Calculated properties

Mn4GeS8, (001) film, about 14 Å thick (on the ordered crystal's own axes)
functional: PBEsol
net spin moment: 0.3 μB/atom

Fe5Ir [P4/mmm], (110) surface, 7.9 Å film
functional: PBEsol
net spin moment: 2.2 μB/atom

Ba2CrNbO6 [Fm-3m]
functional: PBEsol+U
remark: not the ground state
net spin moment: 0.3 μB/atom

RhNi3, (100) film, about 8 Å thick ({0001} on the underlying hexagonal axes), with Fe for the outermost Ni
functional: PBEsol
net spin moment: 1.4 μB/atom

B3C2Gd2 [Cmmm]
functional: r2SCAN+SOC
net spin moment: 2.0 μB/atom

CuO8P2Sr2 [C2/m]
functional: HISS
remark: not the ground state
net spin moment: 0.1 μB/atom

Cl6InNiRb [P312], (11-20) surface, 9.5 Å thick film
functional: PBEsol
net spin moment: 0.2 μB/atom

double perovskite CoMoO6Sr2 [I4/m]
functional: HSE06
net spin moment: 0.3 μB/atom

AsNpS [P4/nmm]
functional: HISS
net spin moment: 1.3 μB/atom

Co4Ir5 [I4/mmm], (1 0 0) surface, 7.8 Å thick film
functional: r2SCAN
remark: not the ground state
net spin moment: 1.1 μB/atom

CoTi2 [I4/mmm], (1 1 0) surface, 10.4 Å thick film
functional: PBEsol
net spin moment: 0.0 μB/atom

Se8Sn3V [P-3m1]
functional: HSE06+D3(BJ)
net spin moment: 0.2 μB/atom

Mn6PdRh5 [Cmmm], (0 1 0) surface, 19.1 Å thick film
functional: PBEsol
net spin moment: 2.1 μB/atom

ordered NpAs0.75P0.25 [Im-3m]
functional: OFR2
net spin moment: 1.9 μB/atom

BaSr2RhO5 [Immm]
functional: HSE06
net spin moment: 0.1 μB/atom

S8SnTaV2 [P2/m]
functional: rev-vdW-DF2
net spin moment: 0.2 μB/atom